Computed values

| crystal | symmetry | system | theory | remark | result | experiment |
|---|---|---|---|---|---|---|
| Mg2GeS4 | Fd-3m | - | SevenNet-0 (machine-learned potential) | - | lowest optical phonon at the zone centre (negative if imaginary) 101.5 cm⁻¹ | - |
| KAsS3 | Immm, #71 | - | PET-MAD-S 1.6 (machine-learned potential) | without LO-TO splitting | top optical phonon 490 cm⁻¹ | - |
| Rb4SiO4 | P-1 | - | MACE-MPA-0 (machine-learned potential) | - | volume 20.9 Å³ per atom | - |
| NiCuAl4 | C2/m, #12 | - | PET-OMat-S (machine-learned potential) | - | lowest optical phonon at the zone centre (negative if imaginary) 105.4 cm⁻¹ | - |
| Ti2VSSe5 | P3m1 | +1.5% shear strain between [11-20] and [1-100] | r²SCAN+D3(BJ) | - | density of states within about 0.2 eV of the Fermi level 0.312 states/eV per atom; spin polarisation near the Fermi level 41.07 %; largest spin moment on one atom 1.369 μB | - |
| Sr2CuSb2O8 | C2/m | on the lattice of Sr2CuP2O8 | GGA-PBEsol | - | largest spin moment on one atom 0.559 μB; median energy of the optical transitions 7.276 eV | - |
| Cr3Mo3Si2 | R-3, #148 | uniaxial ε_[1-100] = +2%, ε_⊥ = 0 | r²SCAN | - | density of states within about 0.4 eV of the Fermi level 0.611 states/eV per atom; energy relative to the unstrained cell 6.828 meV/atom; uniaxial stress, positive in tension 8.346 GPa | - |
| Rb5RhSeO2 | P4/mmm, #123 | - | SevenNet-l3i5+D3(BJ) (machine-learned potential) | - | lowest optical phonon at the zone centre (negative if imaginary) 10.71 cm⁻¹ | - |
| TiNb3Co7Cu | R3m, #160 | -4.5% strain applied along the [11-20] axis | vdW-DF3-opt1 | - | density of states within about 0.4 eV of the Fermi level 1.395 states/eV per atom | - |
| Hf2Ge | I4/mcm, #140 | - | HSE12s+SOC | - | density of states within about 0.2 eV of the Fermi level 0.364 states/eV per atom | - |
| Rh2Co3PtAl2 | Pmmm, #47 | - | HSE | - | energy of formation -0.67 eV per atom | - |
| GeSe2 | I-42d | +2.4% biaxial strain in the (001) plane | evGW@r²SCAN | - | calculated band gap 3.45 eV | unstrained GeSe2 (amorphous): optical gap = 2.24 eV (298 K, approximate) |
| LaCeCu2Si2 | P-3m1, #164 | - | SevenNet-0 (machine-learned potential) | - | volume 20.6 Å³ per atom | - |
| Ti3CoBi | P21/m | - | SG4 | - | density of states within about 0.2 eV of the Fermi level 1.137 states/eV per atom | - |
| Pb2MgZnSe4 | Pmmm, #47 | - | r²SCAN | - | energy of formation -0.66 eV per atom | - |
| Sc2PtAgAl4 | Amm2, #38 | - | mBEEF | - | density of states within about 0.2 eV of the Fermi level 0.288 states/eV per atom | - |
| Pb4TiRuO8 | Cmmm | - | MACE-MPA-0 (machine-learned potential) | - | lowest optical phonon at the zone centre (negative if imaginary) -78.58 cm⁻¹ | - |
| BaTiO3 | I4/m | - | r²SCAN | - | mean electron mass 3.78 electron masses | BaTiO3 (P4mm): electron mass = 6.5 m_e |
| Sr3Mg2Ag2Bi4 | P-3m1, #164 | - | DFT-LDA | doubtful: it includes the strain energy of another functional's geometry | energy of formation -0.64 eV per atom | - |
| AgCdAlTe3 | Cm, #8 | (001) plane strained biaxially by -0.8% | GGA-PBEsol | - | mean electron mass 0.08 electron masses | - |
| Ni2AgCu5 | C2/m, #12 | - | HSE | - | net moment 0.19 μB per atom | - |
| AsN9 | R-3, #148 | using the SbN9 cell parameters | r²SCAN+D3(BJ) | - | mean electron mass 2.12 electron masses | - |
| MnIrCoAl | F-43m, #216 | - | r²SCAN | - | volume 12.7 Å³ per atom | - |
| In4GaScN6 | Pmm2, #25 | - | v2-sregTM | - | mean electron mass 0.12 electron masses | - |
| TaW2N3 | R32, #155 | - | PET-MAD-S 1.6 (machine-learned potential) | - | lowest optical phonon at the zone centre (negative if imaginary) 145.3 cm⁻¹ | - |
| Cu4MgHgSn2Se4Te4 | Amm2, #38 | - | PET-OMat-S (machine-learned potential) | - | shear modulus (Hill average) 18.35 GPa; Young's modulus (Hill average) 48.71 GPa; Poisson's ratio (Hill average) 0.327; longitudinal speed of sound in a polycrystal 3.530 km/s; transverse speed of sound in a polycrystal 1.788 km/s; elastic Debye temperature 196.8 K | - |
| ScZrFeGe2 | C2/m, #12 | - | HSE03 | - | volume 16.8 Å³ per atom | - |
| SnGe9Si2 | P-4m2, #115 | - | GGA-PBEsol | - | volume 23.1 Å³ per atom | - |
| Ce5P4S | Immm | - | GGA-PBEsol | - | bulk modulus 82 GPa | - |
| SnVS4 | R3m, #160 | - | rev-vdW-DF2 | - | density of states within about 0.2 eV of the Fermi level 0.472 states/eV per atom; spin polarisation near the Fermi level -56.06 %; largest spin moment on one atom 0.699 μB | - |
| HfTaMn2 | P4/mmm | - | GGA-PBEsol | - | density of states within about 0.4 eV of the Fermi level 0.864 states/eV per atom; spin polarisation near the Fermi level -16.42 %; largest spin moment on one atom 0.262 μB | - |
| CoPtNi5 | R3m, #160 | - | EAM (force field) | without LO-TO splitting | top optical phonon 310 cm⁻¹ | - |